DFT results

1. the hcp Ru(0001) / about 10 Å of melt-quenched Ta / hcp Ru(0001) junction, the lowest in energy of 3 small samples, listed from the bottom up, close-packed rows parallel: PBEsol (remark: the same calculation in r2SCAN missed its lab check; a learned potential made the glass) rigid work of separation at the weakest rigid cut 5.57 J/m², rigid work of separation (between the lower Ru and the Ta) 5.90 J/m², rigid work of separation (between the Ta and the upper Ru) 5.86 J/m²
2. cyclo-CCHCHCHCH_ads at the Hf/N-terminated HfN(100) surface: rev-vdW-DF2 (remark: this method missed its lab check; the program warned about an electronic state) formation energy relative to CH$_4$(g) and H$_2$(g) 4.76 eV
3. hydroxylated α-Al$_2$O$_3$(0001) with 15.3 bridging OH/nm², reaction O-H* + SiH3(NiPr2) → O-SiH3* + HNiPr2 (first ligand exchange), 1.37 nm² supercell: r2SCAN+rVV10 (remark: not checked against measurements) energy of adsorption before reaction, with negative values for bound states -0.66 eV, reaction energy ΔE, separated reactants → separated products -0.66 eV, reaction energy for the lowest-energy site found, between separated reactants and separated products -0.86 eV, energy of reaction from isolated reactants to adsorbed products, before any product desorbs -1.22 eV, desorption energy of the gaseous product 0.56 eV
4. gaseous BrF3⁻, doublet, anion of: bromine trifluoride: ωB97X-D3(BJ) ω_1 (harmonic, 6 modes in ascending order) 108 cm^-1, ω_2 (harmonic, 6 modes in ascending order) 199 cm^-1, ω_3 (harmonic, 6 modes in ascending order) 246 cm^-1, ω_4 (harmonic, 6 modes in ascending order) 323 cm^-1, ω_5 (harmonic, 6 modes in ascending order) 476 cm^-1, ω_6 (harmonic, 6 modes in ascending order) 491 cm^-1
5. nitrogen vacancy in a stack of a-Ta$_2$O$_5$ between two TiN(001) electrodes, depth in electrode 4.2 Å (from interface 1), coordination 6 Ti, sheet density 8.6×10¹³ cm⁻²: LAK (remark: one site in one model; not checked against measurements) E$_f$ at the electrode's E$_F$ (N$_2$ molecule reference) 2.83 eV
6. the reaction CH3O* → CH3* + O* on Al/Co-terminated CoAl(110): rev-vdW-DF2 breaking C-O bond distance at the TS 1.88 Å, imaginary frequency of the transition state (magnitude, rigid slab) 605 cm^-1, net adsorbate charge at the transition state from Bader analysis -0.95 e, ZPE difference between transition state and initial state -0.11 eV
7. gallium mononitride, nitrogen–gallium divacancy ($\mathrm{Vac_{N}}$–$\mathrm{Vac_{Ga}}$), charge +3, spin 3/2, about Cs symmetry, nucleus: Ga with 4 N at 1.94 to 1.95 Å, 3.51 Å from the atom with the most spin, mean of 2 alike: DD-PBE0 on HSE06 geometries (remark: a state with opposed spins is lower; the ground state is unsure) Voronoi atomic spin population ρ -0.002 electrons
8. SiMe4 adsorbed on TiN(111), with a full layer of O in the places of the next N, molecularly adsorbed at 1.08 per nm²: r2SCAN+rVV10 (remark: not checked against measurements; an idealized termination) E$_{ads}$ (negative for stable adsorption) -0.37 eV
9. the gas-phase dissociation WOCl⁻ → WCl + O⁻: ωB97M-V//ωB97X-D3(BJ) (remark: not checked against measurements; a ground state's spin is unsure) D(0 K) 7.95 eV
10. melt-quenched amorphous InGaZnO$_4$ (quench rate 270 K/ps), O atom (bonded to 2 In and 2 Ga at 1.99 to 2.16 Å), quenched sample no. 3, free of defects: r2SCAN with semicore states (remark: such values missed their lab check; a learned potential made the glass) electric quadrupole coupling constant C_Q of the O-17 nucleus 3.19 MHz
11. amorphous HfO2 with 6.7 OH per nm², reaction O-H* + Hf(MeCp)2Me(OMe) → O-Hf(MeCp)2(OMe)* + CH4 (Hf(MeCp)2Me(OMe) = methoxo(methyl)bis(methylcyclopentadienyl)hafnium) at a full inhibitor layer of bis(dimethylamino)dimethylsilane (bound by SiMe2(NMe2)2 + H* → SiC4H12N* + C2H7N; 1.7 per nm²), 1.19 nm² cell, gas at 10 Pa: transition-state theory on ωB97M-V//r2SCAN+rVV10 (remark: not checked against measurements; a surface atom is drawn up, over an unknown barrier; an unconfirmed saddle; one patch of a glass that a learned potential made; with estimated vibrations) log10 of the surface reaction rate constant relative to the adsorbed state, k in s⁻¹, T = 250 °C -10.6
12. C (Fd-3m), N migration by the interstitial mechanism, path: the lowest for long-range travel, charge 0: PBEsol migration barrier E$_m$ 1.70 eV
13. a-InGaZnO (In:Ga:Zn = 2:3:1), O atom (bonded to 3 In at 2.09 to 2.16 Å), quenched sample no. 1, free of defects: HSE06 on r2SCAN geometries (remark: such values missed their lab check; a learned potential made the glass) electric quadrupole coupling constant C_Q of the O-17 nucleus 3.93 MHz
14. BHOC(CH3)(CHC(CH3)(O)) adsorbed on Co(0001): RPBE//rev-vdW-DF2 (remark: the same calculation in rev-vdW-DF2 missed its lab check) E$_f$ (vs. BH$_3$(g), H$_2$O(g), CH$_4$(g), H$_2$(g)) 5.36 eV
15. bare rutile SnO2(110), reaction SiMe3(NMe2) → SiMe3* + NMe2* (dissociative adsorption), 1.29 nm² supercell: r2SCAN+rVV10 (remark: charge probably enters the slab's conduction band, so it's sensitive to the k-mesh and method; sensitive to the slab's thickness; the path was followed in a higher electronic state) length of the newly formed Si-O bond in the product 1.69 Å, length of the newly formed N-Sn bond in the product 2.26 Å
16. the reaction CH2CNH* → CH2CN* + H* on Ni-terminated δ-Ni2Si(100) (axes b < a < c): optB88-vdW//rev-vdW-DF2 (remark: the same calculation in rev-vdW-DF2 missed its lab check) reaction barrier measured from the adsorbed reactant 1.14 eV, E$_a$,app (from the gas-phase reactant) -0.81 eV
17. the gas-phase silylation RhCl(PF3)2 + SiH2Cl2 → Rh(SiHCl2)(PF3)2 + HCl: PBE0-D3(BJ)//ωB97X-D3(BJ) (remark: not checked against measurements) enthalpy change at 298 K from the separated reactants to the singlet activated complex of step 1 of 2 -90.8 kJ mol⁻¹
18. V_O defect in amorphous In-Ga-Zn oxide, In/Ga/Zn = 5/1/6, 162-atom supercell, sample 6: r2SCAN + transition-state theory (remark: a learned potential made the glass; not checked against measurements) Arrhenius E$_a$ of defect diffusivity D, charge +2, 100–400 °C 0.86 eV, Arrhenius pre-exponential of the diffusivity as log10(D$_0$ in cm²/s), q = +2, T = 100–400 °C -1.8
19. gas-phase reaction MoOCl → MoO + Cl: optB88-vdW//PBE0-D3(BJ) ΔH$_{rxn}$ at 298 K 465.9 kJ mol⁻¹
20. bare Rh(111) slab, Cl atom (bonded to 3 Rh of the surface; one of 3 alike) of reacted PCl3 (split into P (on Rh) and 3 × Cl (on Rh)), adsorption density 1.01 nm⁻²: RPBE ΔSCF on r2SCAN+rVV10 geometries (remark: not checked against measurements; other products may be lower) ΔE$_B$(Cl 2p3/2) relative to P-bonded Cl in PCl$_3$ gas with the surface's pre-adsorption work function added -2.75 eV
21. initially bare Ni(111), after adsorbing 4.8 Cl per nm², reaction 1/2 Cl2(g) → Cl(surface), 0.62 nm² cell: r2SCAN+rVV10 (remark: this method missed its lab check; its electronic state is in doubt) mean differential reaction energy over the range from zero to this coverage -2.58 eV, mean ΔE$_{rxn}$ from 1.6 nm⁻² up to this coverage -2.59 eV
22. interstitial hydrogen in amorphous indium gallium zinc oxide (In:Ga:Zn = 1:3:6), 154-atom supercell, sample 7: DD-PBE0 + transition-state theory with r2SCAN prefactors (remark: a learned potential made the glass; the activation energy is too high, to judge by measurements) log10 of the defect diffusivity in cm²/s, charge +1, 100 °C -16.8, log10 of the defect diffusivity in cm²/s, charge +1, 200 °C -13.6, log10 of the defect diffusivity in cm²/s, charge +1, 300 °C -11.4, log10 of the defect diffusivity in cm²/s, charge +1, 400 °C -9.9
23. substitutional Co on the Si site at the Si-terminated CoSi$_2$(111)/Ta-terminated WC-type TaN(0001) coincidence interface, Si-site antisite 2.9 Å from the interface, one per 0.86 nm², 7:12 cell match, 10.9° rotation, TaN strain -2.2% and -2.2%: r2SCAN (remark: not checked against measurements; an idealized interface, with no sites tried inside the TaN; the antisite atom relaxes over 1 Å off that site) E$_{seg}$ relative to a substitutional site in bulk CoSi$_2$ (negative if bound) -0.34 eV
24. 4H-carborundum, carbon–boron complex ($\mathrm{C_{i}}$–$\mathrm{B_{C}}$), 4H polytype, charge 0, spin 1/2, on the quasi-cubic site of C, about Cs symmetry, nucleus: Si with 3 C at 1.86 to 1.88 Å and 1 B at 1.90 Å, 2.56 Å from the atom with the most spin: PBEsol on HSE06 geometries (remark: this charge is never the stable one; the isotropic part lacks core polarization) ²⁹Si Fermi contact term -129 MHz, ²⁹Si anisotropic hyperfine parameter b (with A∥ = a + 2b) -12.5 MHz